Calculated properties

- CsCl-type LiHg (Pm-3m): MS2 density of states within about 0.2 eV of the Fermi level 0.307 states/eV per atom, mean Fermi velocity 11.93 10⁵ m/s